According to HSE06, ordered MgTe0.75S0.25 (Amm2) (remark: doubtful: the cell and its end members may not have kept one structure) has an energy of mixing from MgTe and MgS in the P42/mnm structure of 36.71 meV/atom.